Calculated properties

formula; case; functional; remark; result
an antiparallel bilayer of CdBr2 on InSe in AbbA CbA stacking; sites lettered from the bottom, anions in capitals, strained to a common lattice; r²SCAN+rVV10; not checked against measurements; "valence band edge Ev relative to the upper vacuum level (at fractional position 0.26 along the line from Γ to K) -6.164 eV; fraction of the VBM state localized on layer 1 from the bottom 95 %; fraction of the VBM state localized on layer 2 from the bottom 5 %; zone-center conduction-band minimum (CBM) measured from the upper-surface vacuum level -4.175 eV; share of the CBM partial charge density in layer 1 from the bottom 81 %; share of the CBM partial charge density in layer 2 from the bottom 19 %"
an antiparallel bilayer of WSe2 in AbA CbC stacking; sites lettered from the bottom, anions in capitals; HSE06 on r²SCAN+rVV10 geometries; not checked against measurements; "valence band edge Ev at the zone centre relative to the vacuum above the top surface -5.458 eV; fraction of the VBM state localized on layer 1 from the bottom 50 %; fraction of the VBM state localized on layer 2 from the bottom 50 %; K-valley conduction band edge Ec relative to the vacuum level on the upper side -3.464 eV; share of the CBM partial charge density in layer 1 from the bottom 50 %; share of the CBM partial charge density in layer 2 from the bottom 50 %"
bilayer of α-In2Se3-type Ga2S3 (fourfold side down) in AbBcA BaAcB stacking; sites lettered from the bottom, anions in capitals; DFT (LDA); not checked against measurements; "valence band edge referenced to the upper vacuum level -6.927 eV; CB edge position vs. top vacuum level -6.641 eV"
a stack of MoSe2, MoSe2 and WSe2 (bottom to top) in AbA CaC BcB stacking; sites lettered from the bottom, anions in capitals, strained to a common lattice; optB86b-vdW; not checked against measurements; "valence band edge referenced to the upper vacuum level -5.123 eV; CB edge position vs. top vacuum level -4.042 eV"
MoS2 monolayer covered by a parallel-oriented WS2 monolayer in AbA BcB registry; sites lettered from the bottom, anions in capitals, strained to a common lattice; rev-vdW-DF2 with spin-orbit coupling; not checked against measurements; "valence band edge Ev at the zone centre relative to the vacuum above the top surface -5.626 eV; fraction of the VBM state localized on layer 1 from the bottom 39 %; fraction of the VBM state localized on layer 2 from the bottom 61 %; K-valley conduction band edge Ec relative to the vacuum level on the upper side -4.457 eV; share of the CBM partial charge density in layer 1 from the bottom 100 %; share of the CBM partial charge density in layer 2 from the bottom 0.00 %"
single MoS2 sheet placed on a single polar sheet of CuInP2Se6; 2×2 on 1×1 cells, the polar layer strained to fit, the polar layer's dipole away from MoS2, which lies on its side without the Cu; HSE06 on r²SCAN+rVV10 geometries; not checked against measurements; "valence band maximum relative to the vacuum above (at Γ in the supercell's folded zone) -6.352 eV; fraction of the VBM state localized on layer 1 from the bottom 5 %; fraction of the VBM state localized on layer 2 from the bottom 95 %; conduction band edge Ec at the supercell Γ point with respect to the vacuum above the slab -4.216 eV; share of the CBM partial charge density in layer 1 from the bottom 98 %; share of the CBM partial charge density in layer 2 from the bottom 2 %"
single GeS sheet adopting the SnS crystal structure; at -2% biaxial strain, relaxed from a polar start; DFT-PBEsol; not checked against measurements; "valence band edge referenced to the upper vacuum level -4.264 eV; CB edge position vs. top vacuum level -3.363 eV"
monolayer SnS in the SnS-type structure; relaxed from a polar start; r²SCAN+rVV10; not checked against measurements; "valence band edge Ev at the zone centre relative to the vacuum above the top surface -4.932 eV; CB edge position (0.80 of the way from the zone centre to Y) vs. top vacuum level -3.070 eV"
3-layer stack of GaS in AbbA CaaC AbbA stacking; sites lettered from the bottom, anions in capitals; HSE06 on r²SCAN+rVV10 geometries; not checked against measurements; "VB maximum at 0.12 of the Γ-to-M segment (upper vacuum level set to zero) -6.352 eV; fraction of the VBM state localized on layer 1 from the bottom 24 %; fraction of the VBM state localized on layer 2 from the bottom 52 %; fraction of the VBM state localized on layer 3 from the bottom 24 %; E_CBM at M w.r.t. the vacuum above the top surface -3.684 eV; share of the CBM partial charge density in layer 1 from the bottom 22 %"
single GeSe sheet adopting the SnS crystal structure; at -2% biaxial strain, relaxed from a polar start; HSE06 on r²SCAN+rVV10 geometries; not checked against measurements; "valence band maximum relative to the vacuum above (at 0.80 of the way from Γ to X) -4.785 eV; CB edge position (0.80 of the way from the zone centre to Y) vs. top vacuum level -3.294 eV"
polar α-In2Se3-type monolayer Ga2Se3 covered with a monolayer of ZrSe2; 1×1 on 1×1 cells, the polar layer strained to fit, the polar layer's dipole towards ZrSe2, which lies on its fourfold side; r²SCAN+rVV10; "not checked against measurements; rough, as the gap is nearly or fully closed"; "VB maximum at 0.29 of the Γ-to-M segment (upper vacuum level set to zero) -5.215 eV; fraction of the VBM state localized on layer 1 from the bottom 100 %; fraction of the VBM state localized on layer 2 from the bottom 0.00 %; E_CBM at M w.r.t. the vacuum above the top surface -5.183 eV; share of the CBM partial charge density in layer 1 from the bottom 1 %; share of the CBM partial charge density in layer 2 from the bottom 99 %"
4-layer stack of BN in Ab Bc Ca Bc stacking; sites lettered from the bottom, anions in capitals; r²SCAN+rVV10; not checked against measurements; "E_VBM(K) − E_vac (top side) -5.970 eV; fraction of the VBM state localized on layer 1 from the bottom 100 %; fraction of the VBM state localized on layer 2 from the bottom 0.00 %; fraction of the VBM state localized on layer 3 from the bottom 0.00 %; fraction of the VBM state localized on layer 4 from the bottom 0.00 %; E_CBM at M w.r.t. the vacuum above the top surface -1.183 eV"
a 5-layer stack of H-MoTe2 in AbA CaC AbA CaC AbA stacking; sites lettered from the bottom, anions in capitals; rev-vdW-DF2 with spin-orbit coupling; not checked against measurements; "E_VBM(K) − E_vac (top side) -4.944 eV; fraction of the VBM state localized on layer 1 from the bottom 26 %; fraction of the VBM state localized on layer 2 from the bottom 2 %; fraction of the VBM state localized on layer 3 from the bottom 44 %; fraction of the VBM state localized on layer 4 from the bottom 2 %; fraction of the VBM state localized on layer 5 from the bottom 26 %"
α-In2Se3-type Ga2Se3 bilayer with AcBbA BcCaB stacking and the fourfold-coordinated cations of both layers next to the interface; sites lettered from the bottom, anions in capitals; DFT (LDA); not checked against measurements; "valence band edge referenced to the upper vacuum level -6.167 eV; CB edge position vs. top vacuum level -5.386 eV"
a 4-layer stack of InSe in AbbA BaaB AccA CaaC stacking; sites lettered from the bottom, anions in capitals; rev-vdW-DF2 with spin-orbit coupling; not checked against measurements; "valence band edge Ev relative to the upper vacuum level (at fractional position 0.15 along the line from Γ to K) -5.625 eV; fraction of the VBM state localized on layer 1 from the bottom 15 %; fraction of the VBM state localized on layer 2 from the bottom 35 %; fraction of the VBM state localized on layer 3 from the bottom 35 %; fraction of the VBM state localized on layer 4 from the bottom 16 %; zone-center conduction-band minimum (CBM) measured from the upper-surface vacuum level -5.026 eV"
ZrSe2 on GaSe (antiparallel heterobilayer, AbbA CbA stacking); sites lettered from the bottom, anions in capitals, strained to a common lattice; r²SCAN+rVV10; not checked against measurements; "valence band edge Ev relative to the upper vacuum level (at fractional position 0.18 along the line from Γ to K) -5.948 eV; fraction of the VBM state localized on layer 1 from the bottom 81 %; fraction of the VBM state localized on layer 2 from the bottom 19 %; E_CBM at M w.r.t. the vacuum above the top surface -5.206 eV; share of the CBM partial charge density in layer 1 from the bottom 1 %; share of the CBM partial charge density in layer 2 from the bottom 99 %"
a 4-layer stack of WS2 in AbA BaB AbA BaB stacking; sites lettered from the bottom, anions in capitals; rev-vdW-DF2 with spin-orbit coupling; not checked against measurements; "valence band edge Ev at the zone centre relative to the vacuum above the top surface -5.390 eV; fraction of the VBM state localized on layer 1 from the bottom 10 %; fraction of the VBM state localized on layer 2 from the bottom 40 %; fraction of the VBM state localized on layer 3 from the bottom 40 %; fraction of the VBM state localized on layer 4 from the bottom 10 %; CB edge position (0.53 of the way from the zone centre to K) vs. top vacuum level -4.340 eV"
parallel bilayer of HfS2 on H-MoTe2 in AbA BcA stacking; sites lettered from the bottom, anions in capitals, strained to a common lattice; rev-vdW-DF2; "not checked against measurements; rough, as the gap is nearly or fully closed"; "valence band edge referenced to the upper vacuum level -5.438 eV; CB edge position vs. top vacuum level -5.427 eV"
a bilayer of WSSe (S-W-Se from the bottom) on MoSSe (S-Mo-Se from the bottom) in AbA CbC stacking; sites lettered from the bottom, anions in capitals, strained to a common lattice; rev-vdW-DF2 with spin-orbit coupling; not checked against measurements; "valence band edge Ev at the zone centre relative to the vacuum above the top surface -4.709 eV; fraction of the VBM state localized on layer 1 from the bottom 75 %; fraction of the VBM state localized on layer 2 from the bottom 25 %; CB edge position (0.55 of the way from the zone centre to K) vs. top vacuum level -3.667 eV; share of the CBM partial charge density in layer 1 from the bottom 13 %; share of the CBM partial charge density in layer 2 from the bottom 87 %"
5-layer MoS2 with AbA BcB AbA BaB AbA stacking; sites lettered from the bottom, anions in capitals; rev-vdW-DF2; not checked against measurements; "valence band edge referenced to the upper vacuum level -5.512 eV; CB edge position vs. top vacuum level -4.586 eV"
untwisted (0°) bilayer of HfSe2 atop GaSe with the bottom-to-top stacking sequence AbbA BcA; sites lettered from the bottom, anions in capitals, strained to a common lattice; optB86b-vdW; not checked against measurements; "valence band edge referenced to the upper vacuum level -5.695 eV; CB edge position vs. top vacuum level -5.134 eV"
a parallel bilayer of PtSe2 on SnS2 in AbC AbC stacking; sites lettered from the bottom, anions in capitals, strained to a common lattice; rev-vdW-DF2; not checked against measurements; "valence band edge referenced to the upper vacuum level -5.780 eV; CB edge position vs. top vacuum level -5.456 eV"
monolayer PtS2 on a polar monolayer of α-In2Se3-type Ga2S3; 1×1 on 1×1 cells, the polar layer strained to fit, the polar layer's dipole towards PtS2, which lies on its fourfold side; rev-vdW-DF2; not checked against measurements; "valence band edge referenced to the upper vacuum level -5.618 eV; CB edge position vs. top vacuum level -4.784 eV"
3-layer MoSe2 slab with the stacking sequence AbA-BaB-AbA; sites lettered from the bottom, anions in capitals; r²SCAN+rVV10; not checked against measurements; "valence band edge Ev at the zone centre relative to the vacuum above the top surface -5.287 eV; fraction of the VBM state localized on layer 1 from the bottom 20 %; fraction of the VBM state localized on layer 2 from the bottom 59 %; fraction of the VBM state localized on layer 3 from the bottom 20 %; CB edge position (0.56 of the way from the zone centre to K) vs. top vacuum level -4.102 eV; share of the CBM partial charge density in layer 1 from the bottom 25 %"